Calculated properties

(CH3)2NNH2* dissociation into N(CH3)2* and NH2* on O-precovered Mo(110) (10.7 O/nm²), surface cell area 1.12 nm² by r²SCAN+rVV10//rev-vdW-DF2 (remark: the same calculation in rev-vdW-DF2 missed its lab check on clean surfaces' barriers; the layer has a lower arrangement that the search missed) → energy of the transition state less that on the clean surface, both relative to the gas 0.23 eV
bond-breaking step H2O2* → OOH* + hydrogen adatom on rhodium (111) with a preadsorbed CH2CHCH2 density of 3.0 nm⁻², surface cell area 1.01 nm² by rev-vdW-DF2 (remark: this method missed its lab check on clean surfaces' barriers; a reactant or product has no intact minimum; the clean surface's value is doubtful) → energy of the transition state less that on the clean surface, both relative to the gas 0.07 eV
reaction Ru(acac)3* → Ru(acac)2* + acac* on Ru(10-15) precovered with 5.9 NH per nm², 1.69 nm² cell, acac: acetylacetonate by optB88-vdW//rev-vdW-DF2 (remark: the same calculation in rev-vdW-DF2 missed its lab check on clean surfaces' barriers; the layer rearranges into a higher form than its reference, and a lower one may exist; the search may have missed a lower arrangement of the layer; the clean surface was searched harder than the layer) → energy of the transition state less that on the clean surface, both relative to the gas 2.59 eV
surface reaction CH3CH(CH3)OH(ads) → CH3CH(CH3)O(ads) + H(ads) on Cp-covered Ir(111) (1.9 Cp nm⁻²), surface cell area 1.61 nm² by optB88-vdW//rev-vdW-DF2 (remark: the same calculation in rev-vdW-DF2 missed its lab check on clean surfaces' barriers; the layer has a lower arrangement that the search missed; it binds differently on the clean surface; the clean surface's cell may differ in width) → energy of the transition state less that on the clean surface, both relative to the gas 0.00 eV
reaction Cu(hfac)(vtms)* → Cu(CF3C(O)CC(CF3)O)(vtms)* + H* on Al-terminated θ-CuAl2(001) precovered with 5.5 C2H5 per nm², 1.83 nm² cell, hfac: hexafluoroacetylacetonate, vtms: vinyltrimethylsilane, SiC5H12 by r²SCAN+rVV10//rev-vdW-DF2 (remark: the same calculation in rev-vdW-DF2 missed its lab check on clean surfaces' barriers; the surface itself rearranges; the layer rearranges into a higher form than its reference, and a lower one may exist; it binds differently on the clean surface) → energy of the transition state less that on the clean surface, both relative to the gas 3.72 eV